Simulation summary

formula & case & functional & remark & result \\
\hline
amorphous MgAl2O4 & reaction Al-O + H2O → Al-OH + H-O of one molecule with one Al-O bond, at one 1.82 Å bond picked as typical, with the attacked Al bonded to 5 O, and the leaving O to 2 Al and 1 Mg at angles of 98° and 116° to the bond, before the molecule comes & r²SCAN+rVV10 & a learned potential made the glass & partial charge of the attacked aluminum from Bader analysis 2.49 e; Bader charge on the leaving O atom -1.66 e \\
Al$_2$O$_3$ glass & reaction Al-O + H2O → Al-OH + H-O of one molecule with one Al-O bond, before exposure to the molecule, at a single typical 1.79 Å bond, target Al 4-fold coordinated by O, leaving O 3-fold by Al at 125° and 134° to the bond & r²SCAN+rVV10 & a learned potential made the glass & partial charge of the attacked aluminum from Bader analysis 2.49 e; Bader charge on the leaving O atom -1.67 e \\
AlN glass & reaction Al-N + NH3 → Al-NH2 + H-N of one molecule with one Al-N bond, at one 2.06 Å bond picked for a low transition state, with the attacked Al bonded to 5 N, and the leaving N to 4 Al at angles of 99°, 116° and 137° to the bond, with the molecule beside it, before it reacts & r²SCAN+rVV10 & a learned potential made the glass; other bonds change too & partial charge of the attacked aluminum from Bader analysis 2.43 e; Bader charge on the leaving N atom -2.31 e; Bader charge of the nitrogen from the molecule -1.52 e; Bader effective charge of the H atom that undergoes transfer 0.46 e \\
Al$_3$O$_3$N glass & reaction Al-N + H2O → Al-OH + H-N of one molecule with one Al-N bond, at one 1.82 Å bond picked as typical, with the attacked Al bonded to 2 O and 2 N, and the leaving N to 4 Al at angles of 106°, 115° and 127° to the bond, before the molecule comes & r²SCAN+rVV10 & a learned potential made the glass & partial charge of the attacked aluminum from Bader analysis 2.43 e; Bader charge on the leaving N atom -2.39 e \\
Zr$_2$Al$_2$O$_7$ glass & reaction Al-O + H2O → Al-OH + H-O of one molecule with one Al-O bond, at one 1.81 Å bond picked as typical, with the attacked Al bonded to 5 O, and the leaving O to 1 Al and 2 Zr at angles of 112° and 133° to the bond, at the transition state & r²SCAN+rVV10 & a learned potential made the glass; other bonds change too; the attacked bond doesn't fully break; a higher saddle may lie on the way & partial charge of the attacked aluminum from Bader analysis 2.52 e; Bader charge on the leaving O atom -1.42 e; Bader charge of the oxygen from the molecule -1.44 e; Bader effective charge of the H atom that undergoes transfer 0.63 e \\
amorphous HfAl2O5 & reaction Al-O + NH3 → Al-NH2 + H-O of one molecule with one Al-O bond, at one 1.85 Å bond picked as typical, with the attacked Al bonded to 5 O, and the leaving O to 3 Al at angles of 100° and 131° to the bond, in the product & r²SCAN+rVV10 & a learned potential made the glass; other bonds change too & partial charge of the attacked aluminum from Bader analysis 2.49 e; Bader charge on the leaving O atom -1.56 e; Bader charge of the nitrogen from the molecule -1.60 e; Bader effective charge of the H atom that undergoes transfer 0.66 e \\
Al$_2$SiO$_5$ glass & reaction Al-O + H2O → Al-OH + H-O of one molecule with one Al-O bond, at one 1.87 Å bond picked as typical, with the attacked Al bonded to 5 O, and the leaving O to 4 Al at angles of 84°, 123° and 138° to the bond, at the transition state & r²SCAN+rVV10 & a learned potential made the glass; the highest of 2 saddles & partial charge of the attacked aluminum from Bader analysis 2.50 e; Bader charge on the leaving O atom -1.53 e; Bader charge of the oxygen from the molecule -1.42 e; Bader effective charge of the H atom that undergoes transfer 0.62 e \\